DFT results

At the r2SCAN level, Ni6Fe3Ge3O16 (C2) shows an average volume per atom of 10.1 Å^3/atom.
According to r2SCAN, SrMnGe₂ (I4̄m2) has an average volume per atom of 22.1 Å^3/atom.